Computed values

compound & space group & system & theory & calculated band gap [eV] \\
\hline
tetragonal AlAsS$_{2}$Se$_{2}$ & P$\bar{4}$, no. 81 & +1% uniaxial deformation along [110] & HSE06@PBE & 1.96 \\